Compound & Space group & System & Method & Remark & Result \\
\hline
YGaI4 & C2/m & - & r2SCAN+rVV10 & - & VRH shear modulus G 7.85 GPa; Hill Young's modulus E$_{H}$ 19.64 GPa; VRH Poisson's ratio 0.252 \\
YMnVSi$_{2}$ & #119 & - & PBEsol+DMFT & - & largest lasting magnetic moment of any d shell in the paramagnetic regime 1.890 μB; largest unscreened (instantaneous) d-shell local moment 2.640 μB \\
ordered Y$_{2}$Ru$_{3}$Si$_{0.5}$Ge$_{4.5}$ & #2 & closely spaced dopants & SevenNet-0 (machine-learned potential) & - & defect pairing energy (negative when pairing is favourable) 0.054 eV \\
BaMnCO$_{3}$F$_{2}$ & #176 & $\mathrm{K_{Ba}}$, site fraction 1/6 & r2SCAN+rVV10 & - & energy of substitution 3.58 eV \\
Zr$_{5}$S$_{2}$ & #15 & (0 0 1)-oriented surface, t$_{film}$ = 12.7 Å & MACE-MPA-0 (machine-learned potential) & - & surface formation energy 1.39 J m-2 \\
ZrAgZn$_{2}$ & #225 & (1 1 0)-oriented surface, t$_{film}$ = 11.3 Å & rev-vdW-DF2 & - & density of states N(E) averaged over approximately E$_{F}$ ± 0.2 eV 0.586 states/eV per atom \\
Ti$_{2}$Si & #189 & (10-10)-oriented surface, t$_{film}$ = 17.7 Å & HSE06 & - & density of states N(E) averaged over approximately E$_{F}$ ± 0.2 eV 0.470 states/eV per atom \\
Na$_{2}$PdH$_{6}$ & #225 & (1 1 1)-oriented surface, t$_{film}$ = 8.3 Å & PBEsol & - & VBM depth below vacuum 5.63 eV \\
NbRhP & #62 & $\mathrm{Nb_{Rh}}^{0}$, cell size N$_{atoms}$ = 24 & PBEsol & - & density of states N(E) averaged over approximately E$_{F}$ ± 0.4 eV 0.566 states/eV per atom \\
Ta$_{2}$Mo$_{4}$RuIr & #47 & - & PET-OMat-S (machine-learned potential) & - & ΔH$_{f}$ -0.15 eV/atom \\
MgCd$_{2}$Ga & #63 & - & HSE06 & doubtful: it includes the strain energy of another functional's geometry & ΔH$_{f}$ -0.02 eV/atom \\
Hf$_{2}$WIrO$_{8}$ & #65 & $\mathrm{B_{i}}^{0}$, cell size N$_{atoms}$ = 24 & r2SCAN & doubtful & total spin moment m$_{s}$ of the cell 1 μB; maximum site-projected spin moment 0.224 μB \\
VMnFeAl & F-43m & (110) surface, 4.0 Å film & r2SCAN & doubtful & density of states N(E) averaged over approximately E$_{F}$ ± 0.2 eV 0.493 states/eV per atom; spin polarization near the Fermi level 10.07 %; maximum site-projected spin moment 3.378 μB \\
CrSbSe$_{3}$ & #62 & $\mathrm{Hg_{Sb}}$, site fraction 1/8 & LDA & - & total spin moment m$_{s}$ of the cell 23 μB; maximum site-projected spin moment 3.316 μB \\
Sr$_{2}$Bi$_{2}$O$_{2}$Te$_{3}$ & #12 & (0 1 0)-oriented surface, t$_{film}$ = 6.4 Å & PBEsol & - & electron work function 3.94 eV \\
MnIrSn & #216 & - & HSE06 & - & bulk modulus K 127 GPa \\
In2S3 & Cm & sheet, 2 layers & LDA & doubtful & CBM depth below vacuum 5.38 eV \\
VNiGa & #194 & (11-20)-oriented surface, t$_{film}$ = 4.1 Å & r2SCAN & - & surface formation energy 1.79 J m-2 \\
Ru2NiAg & Cmmm & Cu substituting for Ag, 1 in 9 & HSE06 & - & energy of substitution -1.17 eV \\
Sr$_{2}$AuCu & #11 & - & r2SCAN & - & density of states N(E) averaged over approximately E$_{F}$ ± 0.4 eV 0.514 states/eV per atom \\
Sn$_{2}$O$_{3}$ & #148 & - & rev-vdW-DF2 & - & ΔH$_{f}$ -1.64 eV/atom \\
Nb3W4 & R-3m & (0001) surface, 12.9 Å film & mBEEF & - & electron work function 3.51 eV \\
ordered Na$_{0.25}$Li$_{0.75}$N$_{3}$ & #12 & - & r2SCAN & - & CBM effective mass 1.25 m₀ \\
Y$_{3}$AgAl$_{3}$Ge$_{2}$ & #189 & (10-10)-oriented surface, t$_{film}$ = 18.1 Å & vdW-DF-cx & - & electron work function 2.51 eV \\